[TiF(OH)3(H2O)2]⁻ in aqueous solution, distorted octahedral geometry, doublet spin state by B3LYP-D4/C-PCM with no outer waters => bond length r(O-H) at the H bearing the most positive charge 0.970 Å, zero-point energy (ZPE) 227.0 kJ mol⁻¹, number of atoms coordinated to Ti 6
aqueous [Cu(C3H5O3)(H2O)2], distorted T-shaped, singlet, ligand bound by 1 carboxyl O, protonated at alcohol O; ligand, in any protonation state: L-lactate by B3LYP-D4/C-PCM with no outer waters => bond length r(O-H) at the H bearing the most positive charge 0.972 Å, zero-point energy (ZPE) 346.1 kJ mol⁻¹, number of atoms coordinated to Cu 3